{"compound": "a-As2Se3", "system": "one N2 molecule, guest stationary in the most stable position of one cell, its centre 2.93 Å from the nearest atom of the empty glass, nearest guest–host pair N–Se at 3.33 Å", "method": "r²SCAN+rVV10", "remark": "a learned potential made the glass", "harmonic wavenumber ν̃ of the highest-frequency guest mode in a rigid glass matrix [cm^-1]": 2480, "2nd highest harmonic frequency from the guest-only partial Hessian [cm^-1]": 110, "3rd highest guest harmonic frequency in the frozen-host approximation [cm^-1]": 80, "harmonic vibrational frequency of the guest's 4th highest mode with the glass atoms frozen [cm^-1]": 70, "harmonic vibrational frequency of the guest's 5th highest mode with the glass atoms frozen [cm^-1]": 70}
{"compound": "amorphous SnO2", "system": "one He atom, at one cell's bottleneck, in a ring of 5 Sn and 5 O atoms, centred 1.83 Å from the nearest atom of the undisturbed glass, closest contact He to O 2.13 Å, at the transition state", "method": "r²SCAN+rVV10", "remark": "a learned potential made the glass", "harmonic wavenumber ν̃ of the highest-frequency guest mode in a rigid glass matrix [cm^-1]": 640, "2nd highest harmonic frequency from the guest-only partial Hessian [cm^-1]": 540}